Calculated properties

At the PET-OMAD-S (machine-learned potential) level, Ga2InBN4 (#6) shows an enthalpy of formation of -0.4 eV atom⁻¹. At the PBEsol level, Pd2Pt2GeSi (#187) shows an enthalpy of formation of -0.4 eV atom⁻¹.